Simulation summary

compound, symmetry, case, theory, remark, result
amorphous In-Ga-Zn-O (In:Ga:Zn = 2:3:1), -, "O atom (bonded to 1 In, 1 Ga and 1 Zn at 1.80 to 2.13 Å), defect-free, melt-quenched sample 2", r2SCAN with semicore states, such values missed their lab check; a learned potential made the glass, ¹⁷O NMR quadrupolar coupling parameter C_Q 6.09 MHz
Ti2N, "P42/mnm, No. 136", hydrogen diffusing interstitially, r2SCAN+rVV10 on rescaled r2SCAN geometries, not checked against measurements, diffusion barrier along [001] without ZPE correction 0.07 eV; activation energy for migration parallel to [001] including r2SCAN zero-point energy 0.01 eV
SiH2(NEt2)2 adsorbed on β-Si3N4(0001) with 6.0 OH and 6.0 NH per nm², -, "undissociated, 0.67 molecules/nm²", ωB97M-V//r2SCAN+rVV10, "not checked against measurements; the surface is metastable, as it has a lower form", "energy of adsorption, negative when adsorption is favorable -0.91 eV"
wurtzite GaN co-doped with Be (12.5% of cation sites) and Hf (12.5% of cation sites), -, "unstressed single-domain crystal, disorder represented by a single Ga36Be6Hf6N48 quasirandom cell", LDA, not checked against measurements, "piezoelectric constant e33 1.96 C m⁻²; piezoelectric constant e31 -0.65 C m⁻²; piezoelectric constant e15 -0.25 C m⁻²; clamped-film piezoelectric coefficient e31,f -1.49 C m⁻²"
interface between SiO2 and Si(001), -, "Si dangling bond (backed by three Si, a centre of the Pb family) near the interface, 0.9 Å into the Si from interface 1, total charge +1, reaction: Si-H + H on an anion → bare Si + H2", r2SCAN, one path at one site in one model; the H2 is bound to the site; may include a change elsewhere in the stack; the reactants have a lower arrangement; the same calculation in HSE06 missed its lab check, "E_rel of the initial state (ref. neutral DB alone, H2(g) and one hole at the Si VB edge) 0.04 eV"
interstitial O in amorphous In-Zn oxide (In:Zn = 5:1), -, "at a site where it rests at charge 0 as a peroxide ion, with O bonded to Zn at 2.05 Å, In at 2.30 Å, In at 2.37 Å, and O bonded to In at 2.12 Å, In at 2.23 Å, In at 2.39 Å, Fermi level at the conduction band minimum, against ½O2", r2SCAN, "a learned potential made the glass; not checked against measurements, and a related check on crystals missed; one site in one model; in a larger cell the conduction band may take its electrons", E^f (q = -2) 0.25 eV
homogeneous gas reaction in which TaF5 and SiH(CH3)3 swap ligands to yield TaHF4 and SiF(CH3)3, -, -, transition-state theory with Eckart tunneling on PBE0-D3(BJ)//ωB97X-D3(BJ), not checked against measurements, decadic logarithm of the reaction rate constant in cm³ per molecule per second at 100 °C in the high-pressure limit -21.4; decadic logarithm of the reaction rate constant in cm³ per molecule per second at 200 °C in the high-pressure limit -20.0; decadic logarithm of the reaction rate constant in cm³ per molecule per second at 300 °C in the high-pressure limit -19.0; decadic logarithm of the reaction rate constant in cm³ per molecule per second at 400 °C in the high-pressure limit -18.3
gaseous WO, -, name: tungsten monoxide, r2SCAN-D4//ωB97X-D3(BJ), "not checked against measurements; includes a large, rough spin-orbit shift; a ground state's spin is unsure", vertical electron affinity (VEA) 1.07 eV; adiabatic electron affinity 1.16 eV
the gas-phase dissociative ionization e⁻ + CF3C≡CH → CF2CCH⁺ + F + 2 e⁻, -, "parent molecule: 3,3,3-trifluoropropyne", CCSD(T)//ωB97X-D3(BJ), -, thermodynamic threshold energy at 0 K 13.21 eV
amorphous InGaZnO4 of low density (5.53 g/cm³), -, "O atom (of a hydroxyl; neighbours Zn at 2.02 Å (which has 4 O), Zn at 2.06 Å (4 O), Zn at 2.10 Å (4 O); H at 0.972 Å; 0.97 Å from the defect) at interstitial H (charge -1; as a hydroxyl; nearest metals Zn at 2.4 Å, Zn at 2.5 Å, Zn at 2.6 Å, In at 3.3 Å and Ga at 3.4 Å)", HSE06 ΔSCF on r2SCAN geometries, "a learned potential made the glass; it may ionize in a larger cell; metals trap two of the electrons, and in HSE06 such forms are almost never as stable as charge +1; includes a lasting rearrangement of the glass; without the cell's charged background, about 0.2 eV higher per unit of positive charge", ΔBE(O 1s) relative to the O mean in the defect-free film 2.47 eV
gas-phase electron-impact dissociative ionization e + MnO2Cl → MnO2⁺ + Cl + 2e, -, -, PBE0-D3(BJ)//ωB97X-D3(BJ), not checked against measurements; the double hybrid and the other functionals disagree; a ground state's spin is unsure, thermodynamic threshold energy at 0 K 13.47 eV
the gas-phase dissociation NbO(OH)3 → Nb(OH)3 + O, -, -, PBE0-D3(BJ)//ωB97X-D3(BJ), not checked against measurements; a ground state's spin is unsure, D_0 7.86 eV
the gas-phase dissociative electron attachment e⁻ + AlH3(NEtMe2) → AlH2(NEtMe2)⁻ + H, -, -, CCSD(T)//ωB97X-D3(BJ), not checked against measurements, thermodynamic threshold energy at 0 K 3.47 eV
"freestanding ZrO2 membrane with (-101) faces and 8 cation layers, derived from the monoclinic P21/c polymorph", -, 4 H2O adsorbed on each surface per 35 Å² cell, one-shot HSE06 on r2SCAN+rVV10 orbitals and geometries, not checked against measurements; some molecules are loosely bound and turn easily; sensitive to the arrangement of H, IP − IP_bare (each from the bulk valence band edge and averaged over both faces) -0.42 eV
elementary step CHCHCH* → C2H2* + CH* on Si-terminated IrSi(011) (b < a < c setting), -, -, harmonic transition-state theory on rev-vdW-DF2, this method missed its lab check on barriers, "base-10 logarithm of the forward reaction rate constant in s⁻¹ at 200 °C -5.7; base-10 logarithm of the forward reaction rate constant in s⁻¹ at 300 °C -2.5; base-10 logarithm of the forward reaction rate constant in s⁻¹ at 400 °C -0.2; log10 k_b (s⁻¹ per site, unit coverages) at 300 °C 7.7"
electron-impact dissociative attachment of GeFBr2 gas forming GeFBr and Br⁻, -, -, r2SCAN-D4//ωB97X-D3(BJ), not checked against measurements, thermodynamic threshold energy at 0 K -1.76 eV
WOCl3, "P42/mnm, No. 136", -, RPBE//rev-vdW-DF2, not checked against measurements; has imaginary modes, formation enthalpy (from solid W and O₂ gas and Cl₂ gas) -1.1 eV per atom
Ti substituting for Al at the metastable form of the coincidence interface of RuAl(110) with O-terminated α-quartz SiO2(0001), -, "substituting on the most open Al site, one solute atom per 1.26 nm², matched at 10:6 surface cells, rotated by 0°, SiO2 strained by 1.1% and -1%", r2SCAN, "not checked against measurements; an idealized interface, with no sites tried inside the SiO2; the partner has distorted; the clean interface may be only metastable; may not be fully relaxed; the host has moments that may be an artifact; the interface was relaxed in a higher electronic state", energy of the segregated solute minus that of the solute on a substitutional site in bulk RuAl 0.36 eV
amorphous In-Ga-Zn-O (In:Ga:Zn = 4:2:3), -, "O atom (bonded to 2 In, 1 Ga and 1 Zn; 2.95 Å from the defect) at an O vacancy holding one H (charge +1; as H on metal; the missing O was bonded to 2 In and 2 Zn; nearest metals Zn at 1.8 Å, Zn at 1.9 Å, In at 2.0 Å, In at 2.6 Å and In at 3.7 Å)", HSE06 on r2SCAN geometries, such values missed their lab check; a learned potential made the glass, ¹⁷O NMR quadrupolar coupling parameter C_Q -2.44 MHz
gaseous tetramethoxohafnium (Hf(OMe)4), -, "O atom (bonded to C and Hf; one of 4 alike), isolated molecule", r2SCAN on r2SCAN+rVV10 geometries, -, "initial-state Bader charge of O (no core hole) -1.25 e; net Bader charge of the core-ionized oxygen atom, core-hole charge included -0.70 e"
an isolated pair of neutral V and Kr atoms, -, "lowest electronic state found, classical scattering by the repulsive part of the potential, by centre-of-mass energy", scalar-relativistic Hartree-Fock, not checked against measurements, momentum transfer cross-section σ_mt at a collision energy of 100 eV 4.25 Å²; momentum transfer cross-section σ_mt at a collision energy of 300 eV 2.51 Å²; momentum transfer cross-section σ_mt at a collision energy of 1000 eV 1.27 Å²; momentum transfer cross-section σ_mt at a collision energy of 3000 eV 0.616 Å²
Si0.5Ge0.5(100)-(2×1) with one H per dimer atom, -, "etch step (*Ge)2(*SiH)GeF + HF(g) → (*Ge)(*SiH)GeF2 + *GeH (HF breaking the Ge-Ge back bond), 1.22 nm^2 surface supercell", transition-state theory on r2SCAN+rVV10, this method missed its lab check on barriers; one random arrangement of the alloy, "log10 of the reaction rate per free site (s⁻¹) from the gas at 1 Torr and 25 °C -15.2; log10 of the reaction rate per free site (s⁻¹) from the gas at 1 Torr and 250 °C -7.4; log10 of the reaction rate per free site (s⁻¹) from the gas at 1 Torr and 600 °C -3.2; log10 of the surface reaction rate constant in s⁻¹ at 25 °C, from the adsorbed state -14.1; log10 of the surface reaction rate constant in s⁻¹ at 250 °C, from the adsorbed state -2.7; log10 of the surface reaction rate constant in s⁻¹ at 600 °C, from the adsorbed state 3.4"
"Pt(MeCp)Me3 adsorbed on hydroxylated rutile SnO2(110), with 4.7 terminal OH and 4.7 bridging OH per nm²", -, "undissociated, 0.78 molecules/nm²", RPBE-D3//r2SCAN+rVV10, "not checked against measurements; the gap nearly closes, so it's sensitive to the cell and method; depends on the slab's thickness", "energy of adsorption, negative when adsorption is favorable -0.64 eV"
HF adsorbed on amorphous Al2O3 with 7.2 F per nm², -, "coverage 0.90 per nm², reacted: split into F (on Al) and H (on O), 1 F-H bond opened", ωB97M-V//r2SCAN+rVV10, "not checked against measurements; one small patch, and a learned potential made the glass; the surface is metastable, as it has a lower form; other products may be lower", "energy of reactive adsorption from the gas phase, negative for exothermic adsorption -1.78 eV"
conversion of TaCl5* + H* to TaCl4* + HCl* on the N termination of ε-TaN(10-11), -, -, harmonic transition-state theory on rev-vdW-DF2, "this method missed its lab check on barriers; a much lower path may exist; probably too high; only an estimate, as no saddle converged; a reactant or product has no intact minimum", "log10 of the forward rate constant in s⁻¹ at 200 °C, per site at unit coverages -10.3; log10 of the forward rate constant in s⁻¹ at 300 °C, per site at unit coverages -6.0; log10 of the forward rate constant in s⁻¹ at 400 °C, per site at unit coverages -3.0"
amorphous SiO2 with 4.1 OH per nm², -, "reaction O-H* + WF6 → O-WF5* + HF at a full inhibitor layer of bis(dimethylamino)dimethylsilane (bound by SiMe2(NMe2)2 + H* → SiC4H12N* + C2H7N; 2.1 per nm²), less one molecule per cell,, 1.45 nm² cell, gas at 10 Pa", transition-state theory on HSE06-D3(BJ)//r2SCAN+rVV10, not checked against measurements; one patch of a glass that a learned potential made; the reference layer relaxed to a lower form; the slab has a lower form; with estimated vibrations, Arrhenius activation energy of the surface reaction starting from the adsorbed state at 400 °C 1.05 eV; decadic logarithm of the rate coefficient in s⁻¹ for reaction out of the adsorbed state at 400 °C 3.3; log10(k_rev/s⁻¹) at 400 °C 11.0; log10 of the reactive uptake coefficient at 400 °C -9.3
wurtzite Al0.67Sc0.33N with Mg on 8.33% of the cation sites and Hf on 8.33% of the cation sites, -, "stress-free, one quasi-random Al24Sc16Hf4Mg4N48 cell, uniform polarization reversal through the layered hexagonal structure", r2SCAN+rVV10, not checked against measurements, "ferroelectric switching barrier 25.9 meV per formula unit; ΔE(reversed − initial), same dopant site occupancy 3.5 meV per formula unit; ½ΔP on switching, c-axis component 86.9 μC/cm2"
uncovered (111) face of iridium, -, "surface Ir atom (bonded to 9 Ir, and to I and Hf of the adsorbate; 0.1 Å above the adsorbate-free surface's top heavy atom; one of 3 alike) beside intact adsorbed HfI4, areal coverage of 0.98 per square nanometer", r2SCAN+rVV10, "partly dissociated, with a bond stretched by over 18%; at best metastable, as a reacted form is lower", shortest Ir–Ir bond length 2.69 Å; maximum Ir–Ir bond length 2.77 Å; substrate–adsorbate bond distance d(Ir–I) 2.80 Å; substrate–adsorbate bond distance d(Ir–Hf) 3.17 Å
Rh(ads) on Rh(111) (O precoverage: 11.9 atoms per nm²), -, cell cross-section 1.01 nm^2, rev-vdW-DF2, -, sum of net atomic Bader charges over the adsorbate 0.68 e; adsorbate-induced work function change -0.55 eV; maximum harmonic vibrational wavenumber of the adsorbate 254 cm⁻¹
amorphous In-Ga-Zn oxide (In:Ga:Zn = 5:1:6), -, "In atom (bonded to 6 O; to 5 O without the defect; 2.56 Å from the defect) at interstitial H (charge -1; as a hydroxyl; nearest metals Zn at 2.4 Å, Zn at 2.5 Å, In at 2.6 Å, In at 2.6 Å and In at 3.1 Å)", r2SCAN, "such values missed their lab check, which had only other elements; a learned potential made the glass; it may ionize in a larger cell; metals trap two of the electrons, and in HSE06 such forms are almost never as stable as charge +1; includes a lasting rearrangement of the glass", indium-115 quadrupolar coupling C_Q 104 MHz; quadrupolar asymmetry parameter η_Q 0.81
"GaAs:S (F-43m, N_S = 3.4×10²⁰ cm⁻³, 1.56% of As sites)", -, "periodically repeated neutral dopants, lattice constants fixed at the undoped r2SCAN values, no SOC", LAK on r2SCAN geometries, the same calculation in HSE06 missed its lab check, "theoretical shift in band-gap energy when the undoped host is given as many electrons, balanced by a uniform positive background charge -0.004 eV"
HF2⁻-mediated Si–O bond scission in the SiO2 model cluster SiF3-OSi(OSiH3)3 in water, -, "3 additional explicit H₂O, etchant at 1 mol L⁻¹, associative reaction path", r2SCAN-D4/SMD//B3LYP-D4, this method missed its lab check, "Gibbs free energy of association of the separated reactants into the reactant complex at 25 °C 20.8 kJ mol⁻¹; G(first intermediate, adduct) − G(separated reactants) at 25 °C -32.1 kJ mol⁻¹; Gibbs energy change from the separated reactants to transition state 2 (formation of the Si–F bond accompanied by hydrogen transfer) at 25 °C -14.3 kJ mol⁻¹; free energy of intermediate 2 (an adduct) with respect to the isolated reactants at 25 °C -42.0 kJ mol⁻¹; free energy of adduct intermediate IM3 with respect to the isolated reactants at 25 °C -49.9 kJ mol⁻¹; Gibbs free energy of the product complex relative to the separated reactants at 25 °C -53.4 kJ mol⁻¹"